ωB97X-D3(BJ) predicts that gaseous Se(NHMe)2⁺ (doublet, cation of: bis(methylamido)selenium) has a shortest Se–N bond length (central atom to ligand) of 1.767 angstrom, a longest Se–N distance from the central atom to a ligand of 1.785 angstrom and a nitrogen–selenium–nitrogen angle of 96 °.

HISS gives near-interfacial H_i defect in an a-Al2O3/a-InGaZn4O7 stack (0.8 Å into the amorphous Al2O3 from interface 1, bonded to 1 O at charge +1, bonded to 1 Ga at charge -1) (remark: one site in one model; one charge is only metastable; includes a wider rearrangement of the stack; the same calculation in HSE06 missed its lab check) an ε(+1/-1) − E_VBM, a-InGaZn4O7 of 3.56 eV.

r2SCAN predicts that an O atom (bonded to 1 In and 2 Ga; to 3 Ga without the defect; 1.99 Å from the defect) at an O vacancy (charge +2; the missing O was bonded to 2 In and 1 Ga; nearest metals Ga at 2.1 Å, In at 2.4 Å, In at 2.7 Å, Ga at 3.0 Å and Ga at 3.4 Å) in a-InGaO (In:Ga = 1:2) (remark: not checked against measurements; a learned potential made the glass; without the cell's charged background, about 0.2 eV higher per unit of positive charge; with the core hole its sign may differ) has an O 1s binding energy shift in the initial-state approximation, relative to the O mean in the pristine film of 0.45 eV and an initial-state O 1s core-level shift (CLS) from the same atom's binding energy in the pristine structure of 0.28 eV.

ωB97X-D3(BJ) gives gaseous GeMe3⁺ (singlet, cation of: trimethylgermanium) a Hirshfeld charge q(Ge) of 0.72 e and a net charge on each methyl ligand from Hirshfeld population analysis of 0.09 e.

ωB97M-V/SMD//B3LYP-D4 with 12 explicit outer waters gives [Cu(CN)4]³⁻(aq) (tetrahedral, singlet, ligand bound by 4 C; ligand, in any protonation state: cyanide) a total outer-water charge (IAO) of -0.51 e.

PBEsol on r2SCAN+rVV10 geometries predicts that TiO2:La (rutile, 2 La_Ti + 1 V_O in 8 f.u.) (lowest arrangement found, stress-free, space group P1, the ideal rutile cell's axes a ≤ b) (remark: this method missed its lab check; the rutile cell is probably only metastable; the rutile cell is partly reconstructed) has an ion-clamped dielectric constant in the a direction of 4.95, an optical dielectric constant along the b axis of 5.05 and an ε∞ (E ∥ c) of 5.43.

r2SCAN gives an NbOI2-type monolayer of NbOCl2 (at +2% biaxial strain, uniform polarization reversal at fixed lattice) (remark: not checked against measurements) a switching barrier of 98.44 meV per 8-atom cell.

rev-vdW-DF2 gives AlHI* → AlH* + I* on Mo(110) (remark: this method puts whole depositions too far uphill; an adsorbate has partly split) an energy of reaction with all species adsorbed separately of -0.34 eV.